Relaxed structures from a DFT study of these cases:
- an O vacancy with added 2 H near the interface of SiO2 on Si0.75Ge0.25(001) strained to Si
- an O vacancy near the interface of SiO2 on Si0.75Ge0.25(001) strained to Si

They can include metastable forms and reference structures, such as a clean host or a free molecule. Learned potentials proposed many of the starting structures, and made any amorphous part.

A periodic cell (Ge20H8O68Si113, charge +2), relaxed in HSE06:
209
Lattice="10.8886 0 0 0 10.8886 0 0.5327 0.1803 30.2467" pbc="T T T"
O 2.837 8.183 0.176
O 8.338 2.706 0.27
Si 4.425 4.117 0.634
Si 1.68 7.089 0.603
Si 3.956 9.306 0.637
Si 1.301 1.262 0.712
Si 7.265 1.559 0.767
Si 9.459 3.77 0.844
Si 7.476 7.37 0.773
Si 9.165 9.098 0.752
Si 2.838 5.412 1.853
Si 5.601 8.192 1.946
Si 2.838 0.021 1.974
Si 8.337 5.515 1.974
Si 0.113 8.192 1.968
Si 5.694 2.761 2.051
Si 8.307 10.842 2.095
Si 0.067 2.595 2.174
Si 4.224 1.394 3.316
Si 1.518 4.06 3.308
Si 4.221 6.77 3.26
Si 1.485 9.54 3.343
Si 7.011 4.142 3.393
Si 9.714 6.799 3.372
Si 6.868 9.542 3.401
Si 9.628 1.271 3.514
Si 2.886 8.163 4.647
Si 2.885 2.749 4.697
Ge 0.152 5.397 4.746
Ge 5.545 5.437 4.738
Si 8.31 8.18 4.697
Si 8.324 2.749 4.769
Ge 0.136 10.811 4.833
Ge 5.517 10.9 4.775
Ge 1.528 1.389 6.144
Si 4.195 4.065 6.138
Ge 1.546 6.821 6.113
Ge 6.956 6.834 6.134
Si 4.165 9.491 6.13
Ge 6.939 1.4 6.157
Si 9.671 4.053 6.168
Si 9.618 9.469 6.176
Si 5.548 2.745 7.524
Si 11.018 2.721 7.547
Si 2.874 5.429 7.519
Si 8.312 5.422 7.507
Si 11.011 8.142 7.506
Si 5.553 8.187 7.516
Si 2.853 10.86 7.518
Si 8.3 10.876 7.524
Si 4.193 1.369 8.851
Si 9.633 1.364 8.894
Si 1.516 4.065 8.881
Si 6.942 4.073 8.866
Si 4.207 6.811 8.88
Si 9.657 6.791 8.861
Si 1.484 9.494 8.862
Si 6.93 9.529 8.877
Si 2.887 2.726 10.242
Si 2.853 8.17 10.242
Si 8.305 8.157 10.203
Si 8.275 2.736 10.256
Ge 5.571 5.424 10.266
Ge 11.007 5.413 10.256
Ge 10.992 10.84 10.256
Ge 5.539 10.905 10.252
Ge 1.53 1.348 11.634
Si 9.617 4.072 11.642
Si 4.185 9.524 11.629
Si 9.597 9.477 11.629
Ge 6.885 1.418 11.706
Si 4.215 4.052 11.669
Ge 1.518 6.795 11.679
Ge 6.971 6.826 11.668
Si 10.984 2.703 12.94
Si 10.945 8.131 13.008
Si 5.566 8.224 12.985
Si 8.225 10.818 12.977
Si 2.913 5.401 13.056
Si 8.314 5.425 13.071
Si 2.876 10.852 13.055
Si 5.509 2.785 13.167
Si 9.609 1.307 14.218
Si 1.484 4.007 14.303
Si 1.444 9.459 14.321
Si 4.281 6.851 14.352
Si 6.892 9.521 14.419
Si 4.197 1.307 14.502
Si 6.968 4.131 14.502
Si 9.62 6.829 14.451
Si 10.99 10.886 15.563
Si 8.365 2.64 15.683
Ge 11.016 5.34 15.723
Si 2.876 8.176 15.678
Si 2.542 2.466 15.754
Si 8.339 8.289 15.8
Ge 5.867 5.844 15.855
Ge 5.6 10.89 15.921
H 3.926 3.607 15.984
O 1.156 1.223 16.194
Si 1.623 6.674 16.941
Si 9.976 3.674 17.026
Si 4.342 4.61 17.054
Si 3.966 9.615 17.126
Si 9.517 9.84 17.091
Si 7.319 1.166 17.159
H 3.003 5.44 17.348
O 2.287 2.815 17.401
Ge 7.002 7.282 17.536
Si 0.771 2.18 17.563
O 8.427 10.941 17.645
H 2.98 10.543 17.75
O 4.963 3.896 18.339
H 9.529 4.116 18.349
O 6.836 2.049 18.437
O 1.103 7.158 18.383
O 10.096 8.986 18.359
Si 5.347 8.6 18.656
O 0.374 1.202 18.759
Si 6.316 3.412 19.129
O 7.472 4.55 19.115
O 9.591 6.463 19.189
Si 10.656 7.69 19.169
Si 8.01 6.071 19.419
O 5.934 9.896 19.466
O 4.776 7.539 19.767
Si 10.968 1.246 20.378
O 5.84 3.124 20.612
O 11.118 8.171 20.623
O 9.383 1.194 20.727
O 0.722 2.638 20.835
O 4.673 0.803 21.041
O 7.787 6.327 21
Si 5.667 10.429 20.986
O 0.76 10.792 20.967
O 3.276 2.982 21.247
Si 4.592 7.674 21.393
Si 4.726 2.355 21.5
O 1.623 4.989 21.627
Si 10.986 9.454 21.614
O 7.086 10.901 21.551
O 3.071 7.269 21.723
Si 8.637 0.258 21.85
Si 1.802 3.373 21.795
O 4.969 9.203 21.782
O 9.402 9.721 21.815
O 5.562 6.678 22.187
Si 7.049 6.114 22.448
Si 2.357 6.086 22.573
O 7.007 4.555 22.879
O 5.235 2.538 23.012
O 0.819 9.167 23.006
O 8.772 0.946 23.285
O 1.496 2.824 23.27
O 3.494 5.255 23.358
O 7.734 6.973 23.622
O 1.356 6.71 23.657
Si 6.231 3.505 23.856
H 1.909 3.214 24.047
Si 0.685 8.077 24.197
O 10.038 7.768 24.477
Si 8.119 1.199 24.741
O 7.24 2.555 24.668
O 5.354 4.36 24.905
Si 3.932 5.116 24.903
Si 8.615 7.233 24.962
O 7.21 10.799 25.149
O 2.753 4.203 25.54
O 1.385 8.637 25.511
O 4.063 6.572 25.566
O 9.348 1.437 25.751
O 8.767 5.829 25.76
O 7.985 8.381 25.915
O 5.466 8.818 25.95
H 2.842 10.618 26.097
Si 6.899 9.56 26.162
O 0.776 2.69 26.388
Si 4.561 7.662 26.659
Si 2.165 9.452 26.673
Si 10.176 2.237 26.878
Si 2.046 3.57 26.852
O 9.377 3.612 27.214
Si 8.992 5.191 27.234
O 3.269 8.411 27.282
O 3.132 2.631 27.579
O 5.309 4.155 27.663
O 6.927 10.197 27.653
O 1.634 4.784 27.819
O 5.412 6.833 27.767
O 1.104 9.957 27.785
O 10.196 6.028 27.946
O 5.375 1.455 27.996
O 10.367 1.189 28.103
O 7.618 5.368 28.054
Si 4.579 2.831 28.262
Si 6.038 5.449 28.334
Si 6.163 0.241 28.732
Si 0.596 5.531 28.798
Si 11.036 10.768 28.802
O 9.933 9.75 29.425
O 1.404 6.726 29.525
H 7.728 7.309 29.588
O 5.125 10.199 29.557
O 7.233 0.939 29.713
O 4.417 3.14 29.845
O 10.934 4.464 29.869
O 5.787 5.369 29.941
H 2.384 2.387 29.989
O 0.972 0.343 30.108

A periodic cell (Ge20H8O68Si113, charge +1, net moment 1 μB), relaxed in HSE06:
209
Lattice="10.8886 0 0 0 10.8886 0 0.5327 0.1803 30.2467" pbc="T T T"
O 2.826 8.191 0.172
O 8.329 2.713 0.271
Si 4.41 4.128 0.645
Si 1.668 7.099 0.609
Si 3.943 9.315 0.642
Si 1.286 1.272 0.715
Si 7.252 1.569 0.772
Si 7.464 7.378 0.778
Si 9.151 9.107 0.758
Si 9.446 3.779 0.851
Si 2.826 5.423 1.86
Si 2.825 0.03 1.974
Si 8.327 5.524 1.978
Si 0.102 8.201 1.97
Si 5.589 8.202 1.95
Si 5.682 2.77 2.055
Si 8.295 10.851 2.099
Si 0.058 2.606 2.18
Si 4.214 1.4 3.318
Si 1.512 4.069 3.316
Si 4.213 6.778 3.265
Si 1.476 9.547 3.345
Si 7.004 4.149 3.395
Si 9.706 6.806 3.375
Si 6.859 9.55 3.407
Si 9.62 1.278 3.517
Si 2.883 2.756 4.703
Ge 5.542 5.444 4.741
Si 2.877 8.171 4.651
Si 8.304 8.186 4.702
Si 8.318 2.757 4.771
Ge 0.146 5.408 4.752
Ge 0.13 10.817 4.836
Ge 5.509 10.91 4.78
Ge 1.525 1.394 6.143
Si 4.2 4.068 6.144
Ge 1.541 6.83 6.119
Ge 6.952 6.839 6.138
Si 4.158 9.499 6.132
Ge 6.934 1.409 6.161
Si 9.668 4.058 6.169
Si 9.614 9.473 6.18
Si 5.554 2.75 7.54
Si 11.017 2.725 7.545
Si 2.878 5.437 7.514
Si 8.31 5.427 7.509
Si 11.007 8.15 7.516
Si 5.547 8.194 7.515
Si 2.85 10.87 7.521
Si 8.296 10.883 7.523
Si 4.193 1.371 8.86
Si 9.633 1.367 8.893
Si 1.529 4.066 8.868
Si 6.957 4.077 8.882
Si 4.204 6.819 8.879
Si 9.655 6.791 8.866
Si 1.479 9.51 8.868
Si 6.924 9.537 8.873
Si 2.887 2.733 10.246
Ge 11.024 5.405 10.24
Si 2.851 8.184 10.239
Si 8.299 8.168 10.195
Si 8.301 2.738 10.274
Ge 5.572 5.433 10.261
Ge 5.535 10.901 10.262
Ge 10.989 10.857 10.267
Ge 1.534 1.362 11.645
Si 4.173 9.524 11.645
Si 9.593 9.477 11.625
Ge 6.894 1.414 11.702
Si 4.224 4.059 11.666
Si 9.685 4.053 11.656
Ge 1.511 6.802 11.659
Ge 6.97 6.835 11.657
Si 11.045 2.708 13.023
Si 2.915 5.425 13.03
Si 8.362 5.438 13.003
Si 10.932 8.121 12.994
Si 5.551 8.209 12.996
Si 8.231 10.818 12.982
Si 2.853 10.856 13.059
Si 5.523 2.784 13.156
Si 9.62 1.289 14.24
Si 1.421 9.444 14.304
Si 1.543 4.084 14.369
Si 7.028 4.162 14.425
Si 9.615 6.806 14.443
Si 4.236 6.859 14.37
Si 6.869 9.522 14.413
Si 4.141 1.353 14.486
Si 10.925 10.785 15.588
Si 8.375 2.671 15.661
Si 2.791 8.151 15.685
Ge 11.056 5.433 15.754
Ge 5.844 5.793 15.811
Si 8.263 8.218 15.782
Si 2.959 2.888 15.853
Ge 5.555 10.916 15.876
O 1.073 0.946 16.321
Si 4.908 3.856 16.576
Si 10.062 3.652 16.95
Si 7.293 1.172 17.09
Si 1.725 6.611 17.081
Si 3.944 9.605 17.079
Si 9.417 9.766 17.063
O 2.329 2.717 17.415
Si 0.811 2.074 17.455
H 2.772 5.654 17.546
Ge 6.94 7.21 17.529
O 8.361 10.918 17.582
H 3.006 10.527 17.778
H 9.62 4.055 18.296
O 4.972 3.849 18.392
O 1.056 7.266 18.417
O 9.94 8.99 18.409
O 6.856 1.983 18.465
Si 5.304 8.58 18.625
O 0.345 1.298 18.791
H 4.141 3.679 18.87
O 7.516 4.497 19.133
Si 6.433 3.327 19.197
O 9.576 6.449 19.213
Si 10.602 7.719 19.171
Si 8.006 6.057 19.407
O 5.892 9.877 19.458
O 4.733 7.547 19.773
Si 10.936 1.288 20.376
O 5.86 3.086 20.646
O 9.346 1.244 20.737
O 11.027 8.192 20.651
O 0.698 2.646 20.928
O 7.744 6.293 20.993
Si 5.639 10.424 20.965
O 0.704 10.819 20.971
O 4.629 0.797 21.052
O 3.297 3.036 21.135
Si 4.567 7.689 21.389
Si 4.701 2.34 21.512
O 7.045 10.946 21.528
Si 10.929 9.484 21.617
O 1.619 4.995 21.653
O 3.044 7.298 21.743
Si 8.595 0.305 21.843
Si 1.831 3.383 21.793
O 4.96 9.211 21.796
O 9.351 9.768 21.856
O 5.529 6.685 22.191
Si 7.014 6.112 22.439
Si 2.332 6.115 22.584
O 6.956 4.553 22.888
O 5.157 2.562 23.033
O 0.776 9.198 23.01
O 8.705 1.006 23.279
O 1.691 2.797 23.278
O 3.473 5.294 23.377
O 7.71 6.964 23.616
O 1.319 6.732 23.661
Si 6.176 3.519 23.873
H 2.059 3.247 24.045
Si 0.651 8.104 24.192
O 10.005 7.792 24.484
Si 8.073 1.221 24.745
O 7.169 2.563 24.695
O 5.317 4.386 24.925
Si 3.9 5.147 24.92
Si 8.584 7.241 24.955
O 7.184 10.808 25.15
O 2.721 4.223 25.545
O 1.357 8.653 25.51
O 4.027 6.596 25.592
O 9.309 1.467 25.747
O 8.749 5.842 25.76
O 7.943 8.383 25.91
O 5.431 8.841 25.968
H 2.816 10.633 26.094
Si 6.871 9.573 26.166
O 0.747 2.7 26.398
Si 4.529 7.687 26.681
Si 2.133 9.471 26.671
Si 10.143 2.253 26.881
Si 2.018 3.582 26.856
O 9.349 3.631 27.219
Si 8.97 5.21 27.237
O 3.234 8.435 27.295
O 3.114 2.647 27.576
O 5.288 4.173 27.668
O 6.911 10.215 27.654
O 1.611 4.798 27.82
O 5.381 6.853 27.784
O 1.071 9.983 27.777
O 5.355 1.47 28
O 7.592 5.392 28.049
O 10.176 6.043 27.95
O 10.326 1.199 28.1
Si 4.559 2.847 28.267
Si 6.015 5.467 28.344
Si 6.146 0.256 28.738
Si 0.575 5.545 28.805
Si 11.005 10.785 28.805
O 9.911 9.76 29.426
O 1.389 6.737 29.527
H 7.719 7.321 29.591
O 5.111 10.209 29.556
O 7.218 0.956 29.712
O 4.397 3.156 29.847
O 10.915 4.471 29.867
O 5.774 5.379 29.948
H 2.371 2.393 29.987
O 0.947 0.365 30.101

A periodic cell (Ge20H8O68Si113, charge +1, net moment 1 μB), relaxed in HSE06:
209
Lattice="10.8886 0 0 0 10.8886 0 0.5327 0.1803 30.2467" pbc="T T T"
O 2.814 8.198 0.189
O 8.322 2.715 0.284
Si 4.405 4.123 0.63
Si 1.659 7.099 0.606
Si 3.932 9.323 0.648
Si 1.276 1.274 0.71
Si 7.244 1.568 0.77
Si 9.442 3.783 0.85
Si 7.452 7.382 0.777
Si 9.145 9.112 0.75
Si 2.823 5.423 1.864
Si 2.812 0.037 1.989
Si 8.315 5.528 1.986
Si 0.09 8.204 1.977
Si 5.581 8.207 1.96
Si 5.67 2.771 2.06
Si 8.29 10.853 2.108
Si 0.053 2.61 2.186
Si 4.203 1.409 3.327
Si 1.503 4.077 3.32
Si 4.2 6.786 3.268
Si 1.461 9.553 3.349
Si 6.988 4.153 3.398
Si 9.693 6.813 3.381
Si 6.851 9.557 3.414
Si 9.609 1.289 3.519
Si 2.871 2.767 4.724
Si 2.864 8.179 4.671
Si 8.293 8.193 4.723
Ge 5.501 0.033 4.797
Si 8.302 2.766 4.79
Ge 0.137 5.417 4.766
Ge 5.529 5.456 4.757
Ge 0.117 10.825 4.852
Ge 1.524 6.842 6.135
Si 4.147 9.512 6.144
Ge 1.511 1.403 6.155
Ge 6.922 1.418 6.181
Si 4.185 4.088 6.161
Si 9.655 4.07 6.179
Ge 6.938 6.847 6.153
Si 9.603 9.484 6.196
Si 8.298 5.437 7.537
Si 5.532 8.206 7.54
Si 10.997 8.164 7.55
Si 2.84 10.883 7.549
Si 11.003 2.736 7.569
Si 5.541 2.771 7.567
Si 2.858 5.456 7.551
Si 8.286 10.893 7.556
Si 4.176 1.395 8.88
Si 9.626 1.379 8.918
Si 1.504 4.08 8.893
Si 6.945 4.093 8.911
Si 4.187 6.844 8.908
Si 9.637 6.804 8.889
Si 1.471 9.527 8.896
Si 6.908 9.545 8.896
Si 8.277 8.174 10.234
Si 8.288 2.743 10.312
Si 2.87 2.758 10.284
Ge 10.991 5.414 10.282
Ge 5.553 5.453 10.297
Si 2.844 8.215 10.292
Ge 5.526 10.926 10.285
Ge 10.988 10.88 10.311
Si 9.577 9.495 11.645
Ge 1.526 1.395 11.692
Ge 6.877 1.427 11.736
Si 4.211 4.077 11.704
Si 9.648 4.061 11.706
Ge 1.503 6.804 11.675
Ge 6.94 6.849 11.701
Si 4.165 9.585 11.69
Si 10.92 8.128 12.996
Si 5.541 8.263 13.036
Si 8.218 10.831 13.022
Si 11.035 2.738 13.083
Si 2.906 5.45 13.074
Si 8.279 5.406 13.066
Si 2.879 10.943 13.138
Si 5.511 2.795 13.2
Si 9.59 1.316 14.28
Si 1.427 9.478 14.264
Si 1.565 4.09 14.427
Si 9.574 6.799 14.405
Si 4.226 6.913 14.389
Si 6.94 4.15 14.534
Si 6.863 9.553 14.478
Si 4.167 1.446 14.624
Si 10.912 10.759 15.559
Si 8.322 2.641 15.745
Ge 10.989 5.438 15.716
Si 2.77 8.218 15.68
Si 8.245 8.159 15.78
Ge 5.705 5.773 15.868
Si 3.004 3.025 16.023
Ge 5.584 10.954 15.994
O 1.05 0.873 16.345
Si 10.055 3.642 16.933
Si 1.663 6.638 16.985
Si 9.487 9.639 17.015
Si 3.964 9.592 17.125
Si 4.516 4.327 17.206
H 2.711 5.623 17.215
Si 7.401 1.088 17.273
Si 0.754 2.018 17.451
O 2.246 2.662 17.475
Ge 6.968 7.116 17.525
O 8.439 10.76 17.561
O 5.781 3.395 17.703
H 3.043 10.488 17.876
H 9.687 4.073 18.288
O 10.087 8.883 18.329
H 3.932 4.831 18.47
O 1.146 7.127 18.451
Si 5.369 8.524 18.619
O 11.113 1.273 18.778
O 7.28 1.764 18.767
Si 6.626 3.214 19.065
O 9.632 6.406 19.241
Si 10.689 7.638 19.172
O 7.712 4.4 19.28
Si 8.069 5.984 19.428
O 5.975 9.819 19.443
O 4.759 7.514 19.764
O 5.665 3.21 20.343
Si 10.877 1.275 20.374
O 11.105 8.167 20.634
O 9.306 1.2 20.782
O 4.68 0.826 20.882
O 0.617 2.647 20.908
Si 5.64 10.421 20.916
O 7.74 6.377 20.974
O 0.687 10.815 20.954
O 3.199 2.961 21.198
Si 4.683 2.382 21.323
Si 4.551 7.697 21.367
O 1.574 4.99 21.641
Si 10.941 9.463 21.584
O 7.021 10.875 21.594
O 3.034 7.277 21.713
O 4.874 9.245 21.734
Si 1.749 3.369 21.791
O 9.348 9.685 21.794
Si 8.582 0.218 21.854
O 5.531 6.748 22.221
Si 7.018 6.16 22.413
Si 2.316 6.1 22.553
O 5.259 2.566 22.822
O 6.979 4.594 22.834
O 0.767 9.2 22.997
O 8.754 0.856 23.317
O 1.512 2.841 23.292
O 3.457 5.272 23.344
O 7.721 6.982 23.615
Si 6.198 3.501 23.747
O 1.333 6.736 23.655
H 1.95 3.26 24.037
Si 0.659 8.107 24.174
O 10.021 7.787 24.508
O 7.196 2.547 24.577
Si 8.071 1.198 24.726
O 5.304 4.294 24.84
Si 3.916 5.105 24.87
Si 8.59 7.249 24.951
O 7.146 10.827 25.193
O 2.73 4.218 25.541
O 1.367 8.675 25.49
O 4.085 6.543 25.568
O 9.28 1.476 25.76
O 8.74 5.849 25.767
O 7.948 8.392 25.913
O 5.428 8.826 25.971
H 2.853 10.62 26.135
Si 6.863 9.566 26.172
O 0.746 2.696 26.393
Si 4.535 7.651 26.656
Si 2.146 9.45 26.667
Si 2.019 3.58 26.84
Si 10.14 2.252 26.87
O 9.362 3.635 27.232
Si 8.971 5.212 27.234
O 3.227 8.38 27.274
O 3.108 2.645 27.578
O 5.297 4.162 27.66
O 6.898 10.183 27.679
O 1.607 4.789 27.82
O 5.384 6.842 27.786
O 1.089 9.959 27.79
O 5.354 1.463 27.999
O 10.173 6.049 27.959
O 10.339 1.193 28.092
O 7.6 5.383 28.065
Si 4.557 2.842 28.252
Si 6.02 5.458 28.334
Si 6.14 0.249 28.736
Si 0.575 5.541 28.797
Si 11.016 10.779 28.791
O 9.913 9.762 29.426
O 1.389 6.731 29.53
H 7.701 7.321 29.594
O 5.095 10.224 29.574
O 7.21 0.952 29.718
O 4.395 3.151 29.839
O 10.916 4.479 29.878
O 5.771 5.373 29.944
H 2.368 2.4 29.992
O 0.945 0.363 30.103
